| crystal | symmetry | system | method | longitudinal modulus M passed to AMSET [GPa] |
|---|---|---|---|---|
| Mg4Se3S | R3m | - | strained cells' stresses (r²SCAN) | 76 |
| wurtzstannite Cu2ZnSnS4 | - | temperature: 600, bands: hse06, carriers: holes, doping: 19 | strained cells' stresses (r²SCAN) | 119 |
| wurtzite GaN | P6_3mc, hexagonal | - | strained cells' stresses (r²SCAN) | 349 |
| pyrite-type MgSe2 | - | - | strained cells' stresses (r²SCAN+rVV10) | 104 |